Calculated properties

The band of the O-H stretch of weakly hydrogen-bonded OH bonded to Si (the lower in wavenumber of 2 such; one mode per cell) at the reacting site after the step O-H* + HfCp2Me2 → O-Hf(C5H5)2Me* + CH4 on α-cristobalite SiO2(101) with 4.9 single silanols per nm² (1.6 nm² cell) was studied in r2SCAN+rVV10 (remark: the product may have lower forms), where its mean bond length ⟨r⟩ of the stretching bonds equals 0.969 Å, its Cartesian spring constant between the bonded atoms along the internuclear axis equals 45.3 eV/Å² and its HB length (H...C) equals 2.27 Å. A neutral Si atom on C's site in bare diamond(001)-2×1 (1.01 nm² supercell) was studied in HSE06-D3(BJ)//r2SCAN+rVV10 (remark: r2SCAN+rVV10 missed its lab check; a structure isn't fully relaxed; its electronic state is in doubt), where its segregation energy from layer 9 to layer 4 (beneath a dimer row), negative if favorable equals 1.28 eV. Within LAK on r2SCAN geometries, GaAlAs2 (P-4m2) with Zn on 6.25% of the Al sites (6.8×10²⁰ cm⁻³) (ordered alloy, periodic array of neutral dopants, at the undoped r2SCAN lattice, no spin-orbit coupling) (remark: the same calculation in HSE06 missed its lab check) is found to have a rigid-band c-axis hole optical mass of the dopant-free host at the same carrier concentration of 0.498 m_0 and a Drude optical mass transverse to c for the rigid valence bands of the undoped host with the same number of holes of 0.499 m_0. One H2O molecule in amorphous CaMgSi2O6 network (diffusion bottleneck in a single cell, its center 1.93 Å from the closest atom of the guest-free glass, closest contact d(H–O) = 1.53 Å) was studied in r2SCAN+rVV10 (remark: a learned potential made the glass; bonds of the glass change; for the intact gas, which may also react with the glass; a lower path may be missing), where its length of the activated jump equals 1.0 Å, its maximum net host-atom displacement Δr_max for the jump equals 2.0 Å, its saddle-point energy of that single hop relative to its higher-energy endpoint (lower-precision settings) equals 0.15 eV and its Em of that single hop from its lower-energy site (coarser settings) equals 0.58 eV. Interstitial arsenic in aluminium nitride (neutral spin-1/2 defects at 1×10²⁰ cm⁻³, direction-averaged) was studied in HSE06 (partly with r2SCAN force constants) + T-matrix and Boltzmann transport (remark: the same calculation in r2SCAN missed its lab check; leaves out scattering by the defect's spin or reorientation), where its κ_lat at 300 K with defect-induced IFC changes alone (defect mass set to zero) equals 134 W/m·K. The Cu-N pair (Cu on Ru's site and interstitial N) in hexagonal elemental ruthenium (space group P6_3/mmc, No. 194) (96 atoms in the defect-free supercell) was studied in RPBE on rescaled r2SCAN geometries (remark: not checked against measurements), where its binding energy Eb in the most energetically favorable arrangement identified (positive values indicate attraction) equals 0.266 eV. Within PBEsol on r2SCAN geometries, a recoiling Sb atom in diantimony tritelluride (Bi2Te3-type, 6 Te nearest neighbours, 140 atoms, 0 K, lattice fixed at r2SCAN+rVV10, PKA launched about 3° off [0001], 53° away from a bonded neighbour, passing 2.2 Å from the Te atom lying 4.8 Å ahead, one run with an 4.38 eV PKA) (remark: not checked against measurements) is found to have a total formation energy of the relaxed residual defects of 0.98 eV. Within r2SCAN meta-GGA, oxygen vacancy near the SiO2/Si(001) interface (5.9 Å into the amorphous SiO2 from interface 1, total charge 0, reaction: Si-Si + a free H atom → Si• + H-Si, or a bridge of H) (remark: one path at one site in one model; more than one step, with one saddle converged; r2SCAN's zero-point terms may not suit the hybrids; only H's modes are counted; not checked against measurements) is found to have a ZPE correction to Ea,fwd with ordinary hydrogen (protium) of 0.019 eV, a ZPE correction to the forward barrier (D) of 0.013 eV, a ZPVE correction to the reverse reaction barrier with H of -0.190 eV, a change in reverse barrier height due to zero-point energy, D case of -0.134 eV, a ΔZPE of reaction for H of 0.209 eV and a ZPE correction to ΔE_rxn with D in place of H of 0.148 eV. a Ga vacancy with added 2 H near the interface of Al2SiO5 on GaN(0001) (3.5 Å into the GaN from interface 1, the Ga face, (0001), of GaN against Al2SiO5) was studied in TASK (remark: one site in one model; one charge is only metastable; includes a wider rearrangement of the stack; an unsure charge correction; the same calculation in HSE06 missed its lab check), where its thermodynamic charge-state transition energy (+5/+4) from the valence band top of GaN equals -0.17 eV. An O atom (neighbours Zn at 1.94 Å (which has 4 O), In at 2.13 Å (5 O), In at 2.24 Å (5 O), In at 2.24 Å (6 O)) in In-Zn-O in the amorphous phase (In:Zn at. ratio 1:1) (sample 6, generated by quenching, no defect introduced) was studied in HSE06 ΔSCF on r2SCAN geometries (remark: not checked against measurements; a learned potential made the glass), where its O 1s BE shift vs. mean O BE of the defect-free film equals 0.38 eV. the F-43m GaAs host with scandium incorporated at 1.56% of the gallium lattice positions (3.4×10²⁰ cm⁻³) (ordered doping, neutral -43m-symmetry centers, lattice parameters constrained to those of the undoped r2SCAN crystal) was studied in r2SCAN meta-GGA (remark: not checked against measurements), where its mean Sc nearest-neighbour bond length equals 2.588 Å, its magnitude of the Sc off-centring from the lattice site equals 0.00 Å and its mean nearest-neighbour distance at the substitution site in the pristine host equals 2.454 Å. Within HSE06 hybrid DFT, Cr on In's site in InAl3As4 (space group P-43m) (an ordered alloy) is found to have a Cr–As nearest-neighbour bond length for charge -2 of 2.53 Å and a displacement of Cr from the lattice site in charge state -2 of 0.00 Å. gaseous BCl2(NH2) (name: aminodichloroborane) was studied in G0W0@ωB97X-D3(BJ)//ωB97X-D3(BJ) (remark: not checked against measurements), where its ionization energy of occupied level 10, counted from the highest, degenerate levels grouped equals 25.3 eV, its ionization energy of occupied level 11, counted from the highest, degenerate levels grouped equals 26.0 eV and its ionization energy of occupied level 12, counted from the highest, degenerate levels grouped equals 28.4 eV. An O atom (bonded to 3 Ga; 2.44 Å from the defect) at an O vacancy (charge +2; the missing O was bonded to 3 Ga; nearest metals Ga at 1.4 Å, Ga at 2.0 Å, Ga at 2.3 Å, Ga at 2.7 Å and Ga at 3.3 Å) in amorphous form of Ga2O3 was studied in r2SCAN meta-GGA (remark: not checked against measurements; a learned potential made the glass; without the cell's charged background, about 0.2 eV higher per unit of positive charge; with the core hole its sign may differ), where its initial-state O 1s core-level binding energy shift relative to the O average in the defect-free film equals 0.10 eV and its initial-state O 1s core-level shift (CLS) from the same atom's binding energy in the pristine structure equals 0.15 eV. the oxygen vacancy (V_O) close to the interface of ZnO(11-20) with amorphous Al2O3 (2.4 Å into the ZnO from interface 2, site bonded to 4 Zn) was studied in TASK (remark: one site in one model; not converged with the cell's size; the same calculation in HSE06 missed its lab check), where its Hubbard U of the defect level, U_eff, with q = +1 as the middle charge state equals -0.49 eV. the MoF2* + H* → MoF* + HF* step on the (321) surface of Mo was studied in harmonic transition-state theory on r2SCAN+rVV10//rev-vdW-DF2 (remark: the same calculation in rev-vdW-DF2 missed its lab check on barriers), where its log10 k_fwd (s⁻¹ per site, unit coverages) at 200 °C equals -8.3, its log10 k_fwd (s⁻¹ per site, unit coverages) at 300 °C equals -4.4, its log10 k_fwd (s⁻¹ per site, unit coverages) at 400 °C equals -1.7 and its log10(k_rev/s⁻¹) at 300 °C, per site at unit coverages equals 9.5.